Crystal & Symmetry & Theory & Remark & Formation energy [eV/atom] \\
\hline
Zr₈C₄N & P4̄m2 & SevenNet-l3i5 (machine-learned potential) & - & -0.83 \\
InAu₂PdCo & P3m1 & PET-OMat-S (machine-learned potential) & - & 0.02 \\
PbHg4S3Se2 & I4mm & r2SCAN-L & doubtful: it includes the strain energy of another functional's geometry & -0.15 \\
Pt₅Ge & C2/m & GGA-PBEsol & - & -0.15 \\
ReNa₃H₆ & Fm3̄m & r²SCAN & - & -0.09 \\
D023 Pd₃Mn & I4/mmm & MACE-MPA-0 (machine-learned potential) & not the ground state & -0.24 \\
Hf₂CS MAX phase & - & HSE & doubtful: it includes the strain energy of another functional's geometry & -1.50 \\
RhCoCuF₆ & P312 & r²SCAN & doubtful: the run may have ended in a false, metastable or unconverged electronic or spin state & -1.75 \\
C₆H₁₀INPbS₂ & P1̄ & r2SCAN+D3(BJ) & - & -0.24 \\
Ir₂TiSc & P4/mmm & r²SCAN & - & -1.05 \\
InAu₂RhLa₄ & R3̄m & MACE-MPA-0 (machine-learned potential) & - & -0.69 \\
GaIn5P3Sb3 & Pmm2 & SevenNet-l3i5 (machine-learned potential) & - & -0.17 \\
MoY₂Ca₃O₉ & P3̄m1 & DFT-LDA & doubtful: it includes the strain energy of another functional's geometry & -3.20 \\
MoZrHfSe₆ & R3 & optB88-vdW & doubtful: it includes the strain energy of another functional's geometry & -1.05 \\
Al₄NiPtCu₂ & Imma & HSE & doubtful: it includes the strain energy of another functional's geometry & -0.61 \\
Pt4Rh & I4/m & GGA-PBEsol & - & -0.01 \\